Calculated properties

With r2SCAN+rVV10, we obtain for AlZr2Se6 (Pm, #6) a volume of 25.5 Å³/atom.